Computed values

InGaAl4N6 (Cm) | PBE (remark: doubtful: it includes the strain energy of another functional's geometry) | energy of mixing from GaAl2N3 and InAl2N3 in the Cm structure: 14.57 meV/atom